Simulation summary

r2SCAN+rVV10//rev-vdW-DF2 run on the reaction SiHCl3* → SiCl3* + H* on Si-terminated C54-TiSi2(111) precovered with 8.8 CH3 per nm², 1.36 nm² cell (remark: the same calculation in rev-vdW-DF2 missed its lab check on clean surfaces' barriers; the barrier may be too high, as the path starts above the reactants' lowest state; the surface itself rearranges; the layer rearranges into a higher form than its reference, and a lower one may exist; may include a further rebuilding of the surface; a lower path, on which other bonds change too, may exist; the barrier may be too low, as DFT didn't follow the whole path) finished: energy of the transition state relative to the gas-phase reactant = 1.40 eV
rev-vdW-DF2 run on CH3CH2OH* → CH3CH2O* + H*, Ru(0001), 3.1 Me-amd nm⁻² precoverage, 1.59 nm² cell, Me-amd: N,N'-dimethylacetamidinate (remark: this method missed its lab check on clean surfaces' barriers; any barrier to entering the layer is left out) finished: energy of the transition state relative to the gas-phase reactant = 0.27 eV
rev-vdW-DF2 run on surface decomposition of MoO2(acac)2* to MoO(acac)2* + O* on Mo(110) bearing 4.6 H adatoms per nm², 1.75 nm² cell, acac: acetylacetonate (remark: this method missed its lab check on clean surfaces' barriers) finished: energy of the transition state relative to the gas-phase reactant = -5.71 eV
RPBE//rev-vdW-DF2 run on reaction Rh(cod)(Cp)* → Rh(cod)* + (Cp)* on Rh(211) precovered with 7.3 CO per nm², 1.78 nm² cell, cod: 1,5-cyclooctadiene finished: energy of the transition state relative to the gas-phase reactant = 2.55 eV, energy of the transition state less that on the clean surface, both relative to the gas = 2.27 eV
optB88-vdW//rev-vdW-DF2 run on reaction Ir(hfac)(CO)2* → Ir(hfac)(CO)* + CO* on Ir(111) precovered with 4.3 C2H5 per nm², 1.61 nm² cell, hfac: hexafluoroacetylacetonate (remark: the same calculation in rev-vdW-DF2 missed its lab check on clean surfaces' barriers; any barrier to entering the layer is left out) finished: energy of the transition state relative to the gas-phase reactant = -1.58 eV
rev-vdW-DF2 run on dissociation of adsorbed SiH3Cl into adsorbed SiH3 and adsorbed Cl on the Si-terminated (10-12) surface of TaSi2 precovered with 9.2 Cl per nm², slab cell with a surface area of 1.53 nm² (remark: this method missed its lab check on clean surfaces' barriers; the layer has a lower arrangement that the search missed; the barrier may be too high, as the path starts above the reactants' lowest state; the surface itself rearranges; counts from the reactant's rearranged layer; the top may be too high, as its layer is in a higher form than the reactant's; may include a further rebuilding of the surface; the layer is metastable) finished: energy of the transition state relative to the gas-phase reactant = 2.59 eV
RPBE//rev-vdW-DF2 run on the reaction PtCl2(CO)2* → PtCl(CO)2* + Cl* on Si-terminated PtSi(011) (axes b < a < c) precovered with 3.8 CH3 per nm², 1.58 nm² cell (remark: only an estimate, as no saddle converged; further bonds break past the saddle) finished: energy of the transition state relative to the gas-phase reactant = 0.05 eV
RPBE//rev-vdW-DF2 run on the reaction Al(hfac)(CH3)2* → Al(CH3)2* + hfac* on Cu(111), hfac: hexafluoroacetylacetonate (remark: only an estimate, as no saddle converged) finished: energy of the transition state relative to the gas-phase reactant = 3.43 eV